We ran DFT (r2SCAN) on Al4In3LuO12 (space group #146) and found that its alloy formation enthalpy from the R3c parent compounds LuAlO3 and InAlO3 is 7.432 meV/atom.